[LDA+U] tetragonal BiFeO3, +0.8% biaxial strain in the (001) plane: magnetic moment = 0.00 μ_B/atom; vs experiment: BiFeO3 (perovskite): saturation moment per atom 0.01 μB (in a saturating field, 5 K, weak ferromagnetism of canted antiferromagnet, epitaxial film, SQUID magnetometry)
[LAK] orthorhombic CsSrBr3 (space group Pnma): ΔHf = -2.44 eV per atom
[r2SCAN] orthorhombic NbVO5 (space group Pmn21): hole effective mass mh* harmonically averaged over directions = 2.109 m0
[revPBE] SnSiO4 (space group Cmmm): ΔHf = -1.71 eV per atom
[SevenNet-l3i5 (machine-learned potential)] Pt2Pd4GeSi2 (space group Amm2), +1.6% uniaxial strain along [001]: cell volume per atom = 15.1 Å3/atom
[MACE-MPA-0 (machine-learned potential)] orthorhombic ordered Hf0.5Zr0.5SiO4 (space group Amm2): ΔHf = -2.78 eV per atom
[PBEsol] tetragonal CrFeCuGa (space group P4mm): mean density of states in a window of roughly ±0.4 eV centred on EF = 0.812 states/eV per atom, largest single-site spin moment (m_max) = 2.848 μ_B
[HSE06@PBE] SnGeSi4N8 (space group Pm), +3% biaxial strain in the (001) plane, other dimensions held: theoretical electronic band gap = 3.55 eV